Computed values

Calculations on Nb4/Rh(111) (most stable configuration found, no reaction with the surface) with PBEsol (remark: the same calculation in r2SCAN+rVV10 missed its lab check; the program warned about an electronic state) yield an energy released per atom on forming the adsorbed cluster from free gas-phase atoms (positive if exothermic) of 7.38 eV.
Calculations on a 4-atom Nb cluster on graphene (lowest form found, unreacted with the surface) with rev-vdW-DF2 (remark: the same calculation in r2SCAN+rVV10 missed its lab check; the program warned about an electronic state) yield an energy released per atom on forming the adsorbed cluster from free gas-phase atoms (positive if exothermic) of 4.45 eV.